DFT results

Q: What does ωB97X-D3(BJ) give for gaseous Hf(NHSi(NH2)3)(N(CH3)2)3?
A: The molecular dipole moment is 2.91 D.

Task: estimate the scalar-relativistic r2SCAN result for a neutral Li atom interacting with a neutral Ta atom in vacuum (lowest-lying state found, taken as positive with the positive pole at Ta).
Answer: dipole at 1.5 Å internuclear separation -0.44 D, dipole at 1.6 Å internuclear separation -2.26 D, dipole at 1.8 Å internuclear separation -2.43 D, dipole at 2 Å internuclear separation -2.83 D and dipole at 2.2 Å internuclear separation -3.26 D

Q: What does PBE0-D3(BJ) give for gaseous HfCpCl3?
A: The dipole moment μ is 4.04 D, the highest occupied molecular orbital (HOMO) energy is -7.97 eV, the calculated HOMO–LUMO gap is 6.31 eV, the ZPE is 232.0 kJ/mol, the absolute entropy at 298 K (standard state) is 419 J/(mol K) and the harmonic wavenumber of the most intense infrared absorption is 365 1/cm.

Task: estimate the rev-vdW-DF2 result for gaseous Ca(diglyme)(C2H12B2N)2 (C2H12B2N has SMILES [BH3-][N+]([BH3-])(C)C) (from the crystal with space group Pnma, 4 formula units per primitive cell).
Answer: molecular dipole moment 6.19 D, mean Ca–O bond distance 2.497 angstrom and mean Ca–B bond distance 2.821 angstrom

Q: What does PBE0-D3(BJ) give for gaseous MnI3?
A: The dipole moment μ is 1.87 D, the highest occupied molecular orbital (HOMO) energy is -7.28 eV, the calculated HOMO–LUMO gap is 2.07 eV, the ZPE is 4.5 kJ/mol, the absolute entropy at 298 K (standard state) is 405 J/(mol K) and the harmonic wavenumber of the most intense infrared absorption is 300 1/cm.

Q: What does ωB97M-V without VV10//ωB97X-D3(BJ) give for gaseous Si(OMe)2(OtBu) (name: (tert-butoxo)dimethoxosilicon)?
A: The molecular dipole moment is 0.55 D.

Q: What does scalar-relativistic r2SCAN give for a neutral S atom interacting with a neutral Mn atom in vacuum (lowest-lying state found, taken as positive with the positive pole at Mn)?
A: The dipole at 1.1 Å internuclear separation is 0.53 D, the dipole at 1.2 Å internuclear separation is 1.10 D, the dipole at 1.3 Å internuclear separation is 1.54 D, the dipole at 1.4 Å internuclear separation is 2.01 D, the dipole at 1.5 Å internuclear separation is 2.52 D and the dipole at 1.6 Å internuclear separation is 3.06 D.

Task: estimate the scalar-relativistic r2SCAN result for a neutral Fe atom interacting with a neutral Mo atom in vacuum (lowest-lying state found, taken as positive with the positive pole at Mo).
Answer: dipole at 2 Å internuclear separation 1.08 D

Q: What does scalar-relativistic r2SCAN give for an isolated pair of neutral Sc and Ni atoms (lowest electronic state found, positive if the Ni end is positive)?
A: The dipole at 1.1 Å internuclear separation is -4.56 D, the dipole at 1.2 Å internuclear separation is -4.42 D, the dipole at 1.3 Å internuclear separation is -4.22 D, the dipole at 1.4 Å internuclear separation is -0.84 D, the dipole at 1.5 Å internuclear separation is -0.93 D and the dipole at 1.6 Å internuclear separation is -1.00 D.

Q: What does ωB97M-V without VV10//ωB97X-D3(BJ) give for gaseous Sc(OH) (name: hydroxoscandium) (remark: spin-contaminated)?
A: The molecular dipole moment is 0.09 D.

Q: What does scalar-relativistic r2SCAN give for a neutral Si atom interacting with a neutral Pt atom in vacuum (lowest-lying state found, taken as positive with the positive pole at Pt)?
A: The dipole at 0.6 Å internuclear separation is 0.80 D, the dipole at 0.7 Å internuclear separation is 1.72 D, the dipole at 0.8 Å internuclear separation is 2.11 D, the dipole at 0.9 Å internuclear separation is 3.68 D, the dipole at 1 Å internuclear separation is -0.50 D and the dipole at 1.1 Å internuclear separation is -0.62 D.

Task: estimate the ωB97X-D3(BJ) result for gaseous W(SiH2F)F5.
Answer: molecular dipole moment 1.30 D